Q: What does r2SCAN meta-GGA give for Ti3C2As (space group P63/mmc) (face: (1 0 0), rich: C)?
A: The surface energy of the lowest termination of (100) at the C-rich limit is 1.78 J/m² and the work function of the lowest termination of (100) at the C-rich limit is 4.44 eV.